{"compound": "thortveitite-type Mg2As2O7", "system": "Bi_As defect, 1 in 6", "method": "r²SCAN+D3(BJ)", "remark": "doubtful: it includes the strain energy of another functional's geometry", "substitution energy [eV]": 3.43}
{"compound": "hcp Ag", "system": "Zn_Ag defect, 1 in 36", "method": "PBEsol", "substitution energy [eV]": -0.28}
{"compound": "Sr2CuAsO6", "space_group": "#225", "system": "Sn_As defect, 1 in 4", "method": "PBEsol", "remark": "doubtful", "substitution energy [eV]": 0.41}
{"compound": "Rb4Pd3Ni3S8", "space_group": "C2", "system": "Cr substituting for Ni (site 3 of 3), 1 in 6", "method": "r²SCAN+rVV10", "remark": "doubtful: it includes the strain energy of another functional's geometry", "substitution energy [eV]": -0.48}
{"compound": "In2Ga4PAs5", "space_group": "#25", "system": "Al_Ga defect (next to 3 As and 1 P), 1 in 8", "method": "PET-OMat-S (machine-learned potential)", "substitution energy [eV]": -0.34}
{"compound": "Li6PtPb2", "space_group": "#189", "system": "Sn_Pb defect, 1 in 6", "method": "LDA", "remark": "doubtful", "substitution energy [eV]": -0.28}
{"compound": "MgCdZn6O8", "space_group": "#8", "system": "P_O defect (site 2 of 6), 1 in 16", "method": "SevenNet-0 (machine-learned potential)", "substitution energy [eV]": 3.87}
{"compound": "InGa2N3", "space_group": "Cm", "system": "Pb substituting for In (site 1 of 2), 1 in 4", "method": "r2SCAN", "remark": "doubtful: it includes the strain energy of another functional's geometry", "substitution energy [eV]": 2.61}